Calculated properties

According to r2SCAN, an O atom (bonded to 3 Ga; 3.48 Å from the defect) at an O vacancy (charge +2; the missing O was bonded to 4 Ga; nearest metals Ga at 2.0 Å, Ga at 2.1 Å, Ga at 2.5 Å, Ga at 2.7 Å and Ga at 3.1 Å) in a-Ga₂O₃ (remark: not checked against measurements; a learned potential made the glass; without the cell's charged background, about 0.2 eV higher per unit of positive charge; with the core hole its sign may differ) has an initial-state O 1s binding-energy shift (relative to its element's mean in the defect-free film) of 0.63 eV and an initial-state O 1s binding-energy shift (relative to the same atom without the defect) of 0.54 eV.
According to optB88-vdW//rev-vdW-DF2, the surface step NH* + O* → OH* + N* on Si-terminated HfSi(210) (axes b < c < a) (remark: the same calculation in rev-vdW-DF2 missed its lab check) has an activation barrier from the separately adsorbed reactants of 1.85 eV.
At the DD-r²SCAN level, Ca on Sn's site in rutile SnO2 in P42/mnm (net spin 3 μB at charge +1 and 2 μB at charge 0) (remark: the spin is unsure; such values missed their lab check) shows an effective phonon energy (charge +1, along the +1/0 configuration coordinate) of 28 meV, a relaxation energy (charge 0, from the geometry of charge +1) of 1.33 eV, a Huang Rhys factor (charge 0, from the geometry of charge +1) of 36, an effective phonon energy (charge 0, along the +1/0 configuration coordinate) of 32 meV and an emission width at 0 K (electron capture at charge +1) of 0.54 eV.
According to transition-state theory with Eckart tunneling on PW6B95-D3(BJ)//ωB97X-D3(BJ), the gas-phase abstraction Rh(MeCp)(chd) + CH3 → Rh(cyclo[C(CH2)CHCHCHCH])(chd) + CH4 (chd: 1,3-cyclohexadiene) (remark: not checked against measurements) has a log10 of the rate constant in cm³ molecule⁻¹ s⁻¹ (100 °C, high-pressure limit) of -17.2, a log10 of the rate constant in cm³ molecule⁻¹ s⁻¹ (200 °C, high-pressure limit) of -16.5, a log10 of the rate constant in cm³ molecule⁻¹ s⁻¹ (300 °C, high-pressure limit) of -16.0 and a log10 of the rate constant in cm³ molecule⁻¹ s⁻¹ (400 °C, high-pressure limit) of -15.5.
According to binary-encounter-Bethe (BEB) theory on G0W0 levels//ωB97X-D3(BJ), gaseous GeOI2 (name: diiodooxogermanium) (remark: this method missed its lab check) has a peak total electron-impact ionization cross section of 14.9 Å².
At the LAK on r²SCAN geometries level, an In atom (bonded to 6 O; 3.74 Å from the defect) at an O vacancy holding one H (charge +1; as H on metal; the missing O was bonded to 3 In; nearest metals In at 2.0 Å, In at 2.3 Å, In at 2.3 Å, Zn at 3.0 Å and In at 3.4 Å) in In-Zn-O in the amorphous phase (In:Zn at. ratio 5:1) (remark: such values missed their lab check, which had only other elements; a learned potential made the glass) shows a quadrupole coupling C_Q of ¹¹⁵In of 210 MHz.
At the transition-state theory on r²SCAN+rVV10 level, one N2 molecule in La₂Si₂O₇ (amorphous) (closest guest–host pair N···O at 2.43 Å, in one cell's bottleneck centred 1.74 Å from the nearest atom of the glass without the guest) (remark: not checked against measurements; a learned potential made the glass; bonds of the glass change; what the saddle joins is unconfirmed; a lower path may be missing; the top is approximate, as no saddle converged; uncertain by an order of magnitude or more; a real film may be far more permeable) shows a log10 of the permeability in mol/(m s Pa) (that cell's, dilute gas, 25 °C) of -57.8, a log10 of the permeability in mol/(m s Pa) (that cell's, dilute gas, 200 °C) of -42.3, a log10 of the permeability in mol/(m s Pa) (that cell's, dilute gas, 400 °C) of -34.3 and a log10 of the permeability in mol/(m s Pa) (that cell's, dilute gas, 900 °C) of -26.2.
According to G0W0@ωB97X-D3(BJ)//ωB97X-D3(BJ), gaseous Ni(OH)(dmap) (name: (1-dimethylamino-2-propoxo)(hydroxo)nickel) (remark: not checked against measurements) has a binding energy of occupied level 43 (counted from the highest, with levels of like energy grouped) of 24.2 eV, a binding energy of occupied level 44 (counted from the highest, with levels of like energy grouped) of 28.8 eV, a binding energy of occupied level 45 (counted from the highest, with levels of like energy grouped) of 29.0 eV, a binding energy of occupied level 46 (counted from the highest, with levels of like energy grouped) of 29.7 eV and a binding energy of occupied level 47 (counted from the highest, with levels of like energy grouped) of 29.9 eV.
According to PBEsol, a zinc interstitial defect (Znᵢ) in wurtzite BeO in P6₃mc, #186 (in the most stable geometry along its diffusion pathway) (remark: not checked against measurements) has a relaxation volume (charge +2, Fermi level at the valence band top) of 16.0 Å³ and a relaxation volume (charge +2, Fermi level at the conduction band bottom) of 31.4 Å³.
According to LAK on r²SCAN geometries, P-4m2 GaAlAs₂ doped with 1.4×10²¹ cm⁻³ C (12.5% of the Al sites) (chemically ordered alloy, periodic neutral impurities, r2SCAN lattice of the undoped host, spin-orbit coupling neglected) (remark: not checked against measurements; one dopant per cell can't show mixed charge states) has a number of free carriers per dopant in the host's bands of 0.00.
According to vdW-DF2, SiH₂Cl₂ on unpassivated, bare Cu(110) (coverage 0.93 × 10¹⁴ cm⁻², molecular state) (remark: at best metastable, as a reacted form is lower in r2SCAN+rVV10) has a shortest bond from adsorbate H to surface Cu of 1.71 Å.
According to HISS, an O-vacancy defect near the Hf₀.₅Zr₀.₅O₂(100) (orthorhombic)/Al₂O₃ (amorphous) interface (2.9 Å from interface 2 in a-Al₂O₃, coordinated by 3 Al) (remark: one site in one model; shallow levels aren't counted; a lower structure may be missing) has a stable charge with the Fermi level at the VBM of orthorhombic Hf0.5Zr0.5O2 of 2 e and a stable charge with the Fermi level at the CBM of orthorhombic Hf0.5Zr0.5O2 of 0.00 e.
At the rev-vdW-DF2 level, the elementary step HCOOH* → HCO* + OH* over Mo(321) at a PhEt precoverage of 1.2 per nm² (1.67 nm² cell, PhEt: ethylbenzene) (remark: this method missed its lab check on clean surfaces' barriers; any barrier to entering the layer is left out) shows an energy of the transition state relative to the gas-phase reactant of -1.58 eV.
At the r²SCAN on r²SCAN+rVV10 geometries level, a C atom (bonded to 3 H and N; one of 6 alike) of intact adsorbed ZrCp(NMe2)3 on am-Al₂O₃ with a surface OH concentration of 7.2 per nm² (at a coverage of 0.45/nm²) (remark: one small patch, and a learned potential made the glass; the surface is metastable, as it has a lower form; at best metastable, as a reacted form is lower; a bond of the surface opens) shows a Bader charge of C (ground state) of 0.39 e, a Bader charge of C (with the core hole, counting its charge) of -0.77 e, an adsorbate's gain of Bader electrons with the core hole (which overstates the charge transfer) of 0.07 and a range of the initial-state C 1s shifts over the like atoms (highest less lowest) of 0.45 eV.
According to r²SCAN with HSE06 band edges, substitutional tungsten on the silicon site (W_Si) in Si₂CN₄ in Aea2, #41 (remark: such peaks were too low in GaN) has an emission peak if radiative (electron capture at charge +1) of 2.34 eV.
At the r²SCAN + Landauer transport level, substitutional Ti on the Ru site at the Σ7(321)[1̄11] symmetric tilt grain boundary in CsCl-type RuAl (segregant areal density 3.0 nm^-2) (remark: this method missed its lab check on pure metals' clean boundaries; the solute changed the boundary's structure; may not be converged) shows a specific resistance added to the clean boundary's of 0.36 fΩ m², a specific resistance of 1.48 fΩ m², a mean electron reflection probability of 66.9 % and a Landauer conductance per area of 0.4530 ×10¹⁵ S/m².
According to HSE06 ΔSCF on r²SCAN+rVV10 geometries, an In atom (in C2H6In; bonded to 2 C, and to 2 O of the surface) of the adsorbed product of the step InMe3 → InMe2* + Me* on bare (110) surface of rutile TiO₂ (at a coverage of 0.87/nm²) (remark: not checked against measurements; the product may have lower forms) has a core-level In 3d5/2 binding-energy shift (relative to In bonded to 3 C in gaseous InMe3) of 0.14 eV.
At the HSE06 at r²SCAN's lattice level, substitutional hafnium on the indium site complexed with substitutional nitrogen on the oxygen site (Hf_In–N_O) in bixbyite In₂O₃ (charge 0, C1 symmetry, local vibrational mode: the only one) (remark: its lab check passed, but had no case like this) shows a harmonic wavenumber of 718 cm-1.
According to r²SCAN on r²SCAN+rVV10 geometries, the adsorbed product of the step TiCl4 → TiCl3* + Cl* on W(110) surface with a 1/2 ML (2×1) oxygen overlayer in threefold sites (at a coverage of 0.88/nm²) (remark: the product may have lower forms) has a work function with the adsorbate of 5.32 eV.
According to PBEsol ΔSCF on HSE06 geometries, an O atom (bonded to 1 H at 1.01 Å and 3 In at 2.18 to 2.28 Å; bonded to the added H; 3.8 Å into the amorphous In2O3 from the interface) at an In vacancy with added 3 H (charge 0; 3.4 Å into the amorphous In2O3 from the interface) in a stack of HfO₂ on In₂O₃ (both amorphous) (remark: atoms' shifts narrowly missed their lab check; one small model of the interface; includes a wider rearrangement of the stack) has a core-level O 1s binding-energy shift (relative to the same atom without the defect) of 1.59 eV, an initial-state part of the O 1s shift (relative to the same atom without the defect) of 0.80 eV and a final-state (screening) part of the O 1s shift (relative to the same atom without the defect) of 0.79 eV.
At the DD-PBE0 on HSE06 geometries level, substitutional boron on the aluminum site complexed with substitutional oxygen on the nitrogen site (B_Al–O_N) in w-AlN (charge 0, spin 1/2, about Cs symmetry, nucleus: Al with 4 N at 1.89 to 1.92 Å, 3.11 Å from the atom with the most spin, mean of 2 alike) (remark: the isotropic part lacks core polarization) shows an isotropic ²⁷Al hyperfine coupling a of 22.6 MHz and an axial ²⁷Al hyperfine coupling b (A∥ = a + 2b) of 1.52 MHz.
According to RPBE//rev-vdW-DF2, the reaction SiH4* + Cl* → SiH3* + HCl* on Ni-terminated δ-Ni2Si(100) (axes b < a < c) precovered with 5.7 Cl per nm² (slab area 1.05 × 10⁻¹⁴ cm² per cell) (remark: not checked against measurements; an adsorbed state may be short-lived) has a reaction energy (each species adsorbed separately) of 0.23 eV.
At the HSE06-D3(BJ)//r²SCAN+rVV10 with a CCSD(T) cluster correction level, the reaction SnH3* + H* → SnH2* + H2(g) (elimination from an adsorbed fragment; the group's H leaves with the other site's H) at the two atoms of one dimer (Ge-SnH3 and Ge-H) on otherwise H-passivated Ge(001)-2×1 surface (slab model with a 2.56 nm² lateral cell) (remark: not checked against measurements; the path's product lies well above the lowest) shows a reverse barrier (from the adsorbed products) of 0.17 eV.
According to HSE06 on r²SCAN geometries, an O atom (bonded to 3 In and 1 Ga; 3.22 Å from the defect) at interstitial H (charge +1; as a hydroxyl; nearest metals In at 2.6 Å, In at 2.7 Å, In at 2.7 Å, Ga at 2.8 Å and In at 3.0 Å) in amorphous 3:2:1 indium-gallium-zinc oxide (remark: such values missed their lab check; a learned potential made the glass) has a quadrupole coupling C_Q of ¹⁷O of -2.53 MHz.
According to r2SCAN, SiC in P6₃mc, #186 (wurtzite-type, stretched along [21̄1̄0] with transverse and shear stresses relaxed to zero) has a transverse strain (perpendicular to the load and to [0001], at 15% tensile strain) of -3.0 %, a transverse strain (perpendicular to the load and to [0001], at 17.5% tensile strain) of -3.5 %, a transverse strain (perpendicular to the load and to [0001], at 20% tensile strain) of -4.1 %, a transverse strain (perpendicular to the load and to [0001], at 22.5% tensile strain) of -4.7 %, a transverse strain (perpendicular to the load and to [0001], at 25% tensile strain) of -5.4 % and a transverse strain (perpendicular to the load and to [0001], at 27.5% tensile strain) of -6.1 %.
At the r2SCAN level, a free-standing 1.1 nm thick (100) film of CuAl₂ in I4/mcm, #140 (atomic layers: 11, termination: Al on both faces, as-cut spacing to next Al layer: 1.09 Å, adsorbate: ordered F on top face, coverage: 3.5 atoms/nm², temperature: 300 K, transport direction: [010]) (remark: not checked against measurements; partly reconstructed from the ideal cut) shows a ballistic conductance per width (Fermi level shifted by -0.2 eV) of 9.44 G₀/nm, a ballistic conductance per width (Fermi level shifted by -0.1 eV) of 10.2 G₀/nm, a ballistic conductance per width (Fermi level shifted by +0.1 eV) of 9.45 G₀/nm and a ballistic conductance per width (Fermi level shifted by +0.2 eV) of 9.80 G₀/nm.
At the PBEsol level, yttrium at the coincidence-lattice interface of copper (111) with the aluminum-terminated (0001) face of α-phase Al₂O₃ (0.72 nm² of interface per solute atom, surface cell ratio 13:4, relative rotation 13.9°, residual Al₂O₃ strain -4.2% / -4.2%) (remark: not checked against measurements; an idealized interface, with no sites tried inside the Al2O3; the cell's two interfaces act on each other across the thin layer; a lower, rearranged form isn't counted) shows a segregation energy from a substitutional site in bulk Cu (negative if bound) (most stable site) of -3.38 eV.
At the PBEsol on r²SCAN geometries level, an extra Ca atom in amorphous In2O3 (Fermi level at mid-gap) (remark: not checked against measurements; a learned potential made the glass) shows a most stable charge state of 2 e.
According to RPBE on r²SCAN geometries, an extra B atom in amorphous Ru70Ta30 (relaxed from the largest voids, mean over sites) (remark: not checked against measurements; a learned potential made the glass) has a solution energy (against bulk B) of -0.94 eV and a solution energy at the easiest hop's saddle (against bulk B) of 0.07 eV.
According to RPBE, an individual Ir adatom at the Mg(0001) B-step with triangular microfacets (remark: the same calculation in r2SCAN+rVV10 missed its lab check on metal adatoms; the adatom is metastable, as it's lower once it enters or rearranges the surface) has an adsorption energy at the step's foot, from the free atom (negative if bound) of -6.031 eV.
At the ωB97X-D3(BJ) level, the reaction of PtH₂F₄ with H₂ to form PtH₃F₃ and HF in the gas phase shows a H-F distance (new bond in the second product) of 0.93 Å and a H-F Mayer bond order (new bond in the second product) of 0.97.
At the HSE06 level, substitutional magnesium on the zirconium site complexed with substitutional nitrogen on the oxygen site (Mg_Zr–N_O) in baddeleyite (ZrO₂) (charge 0, spin 1/2, on the O site with 3 Zr at a mean 2.09 Å, about C1 symmetry, nucleus: Zr with 6 O at 2.05 to 2.31 Å and 1 N at 2.26 Å, 2.26 Å from the atom with the most spin) shows a quadrupole coupling eQVzz/h of ⁹¹Zr of -30.0 MHz, a field-gradient asymmetry η of 0.58, a net spin on the atom (in its Voronoi cell) of -0.004 electrons, a net s spin on the atom (in its PAW sphere) of -0.002 electrons, a net p spin on the atom (in its PAW sphere) of -0.001 electrons and a net d spin on the atom (in its PAW sphere) of -0.005 electrons.